DFT results

a-InGaO (In:Ga = 1:5), Ga atom (bonded to 4 O at 1.83 to 1.86 Å) (the 3rd highest in coupling of 3 such), defect-free, quenched sample 2; r2SCAN with semicore states (remark: such values missed their lab check; a learned potential made the glass); nuclear quadrupole coupling constant C_Q of ⁷¹Ga: -19.2 MHz
α-quartz SiO2 (space group P3221), B on the Si site neighboring Cu at an interstitial site, charge 0, C1 symmetry, local vibrational mode: the 2nd highest of 4, in a phonon gap; RPBE at r2SCAN's lattice (remark: its lab check passed, but had no case like this); ν_harm: 927 cm⁻¹
bare C54-TiSi2(001), bis(cyclopentadienyl)dihydridomolybdenum adsorbed, 1.57 nm² cell; transition-state theory on optB88-vdW//r2SCAN+rVV10 (remark: not checked against measurements; the adsorbed molecule has a nearly broken bond; the slab has a lower form); Arrhenius activation energy for molecular desorption (250 °C): 2.07 eV; decadic logarithm of the molecular desorption rate constant in s⁻¹ at 150 °C: -6.6; decadic logarithm of the molecular desorption rate constant in s⁻¹ at 250 °C: -1.8; decadic logarithm of the molecular desorption rate constant in s⁻¹ at 350 °C: 1.4; decadic logarithm of the molecular desorption rate constant in s⁻¹ at 450 °C: 3.6
Ga2O3 in the amorphous state, Ga atom (bonded to 5 O; 2.89 Å from the defect) at interstitial H (charge -1; as a hydroxyl; nearest metals Ga at 2.4 Å, Ga at 2.6 Å, Ga at 2.7 Å, Ga at 2.8 Å and Ga at 2.9 Å); DFT-r2SCAN (remark: such values missed their lab check; a learned potential made the glass; metals trap two of the electrons, and in HSE06 such forms are almost never as stable as charge +1; includes a lasting rearrangement of the glass); nuclear quadrupole coupling constant C_Q of ⁷¹Ga: 13.5 MHz; quadrupolar asymmetry parameter ηQ: 0.76
SiMe3F adsorbed on hydroxylated anatase TiO2(001), with 4.7 terminal OH per nm², coverage 0.78 per nm², intact; RPBE-D3//r2SCAN+rVV10 (remark: not checked against measurements; the real surface's reconstruction is left out); adsorption energy, negative when adsorption is favourable: -0.67 eV
wurtzite GaN (space group P63mc), N on Ga's site, charge -1, spin 1/2, about Cs symmetry, nucleus: N with 3 Ga at 1.85 to 1.86 Å, 2.65 Å from the atom with the most spin; r2SCAN on HSE06 geometries; quadrupolar coupling constant CQ for nitrogen-14: -2.03 MHz; N↑ − N↓ in the atom's Voronoi cell: 0.063 electrons
As2Se3 (space group C2/m), Al on the As site, on the 4i site with 6 Se neighbours at a mean 2.68 Å; DFT-HSE06 (remark: this charge state isn't settled); dNN(Al–Se) at q = 0: 2.50 Å; Al dopant offset from the lattice site at q = 0: 0.10 Å; dNN(Al–Se) at q = -2: 2.49 Å; Al dopant offset from the lattice site at q = -2: 0.21 Å
a-InGaZnO4 (cooling rate 270 K/ps), Zn atom (with a share of the trapped electrons; neighbours O at 1.96, 2.10 and 2.49 Å; nearest metal Ga at 2.60 Å; 2.11 Å from the defect) at an O vacancy holding one H (charge -1; as H on metal; the missing O was bonded to 2 In and 2 Zn; nearest metals Zn at 1.8 Å, In at 2.1 Å, Zn at 2.1 Å, In at 2.4 Å and Ga at 3.3 Å); HSE06 ΔSCF on r2SCAN geometries (remark: not checked against measurements; a learned potential made the glass; it may ionize in a larger cell; metals trap two of the electrons, and in HSE06 such forms are almost never as stable as charge +1; without the cell's charged background, about 0.2 eV higher per unit of positive charge); XPS chemical shift ΔEb of the Zn 2p level relative to its mean in the defect-free film: 0.03 eV